At the HSE level, a neutral vacancy on the chlorine sublattice (2-fold site) in KAgCl$_{3}$ in C2/c, no. 15 (30-atom supercell) (remark: doubtful) shows a computed max. energy gap near E$_{F}$ of 2.686 eV and a total spin magnetic moment of the cell of 3 μ_B.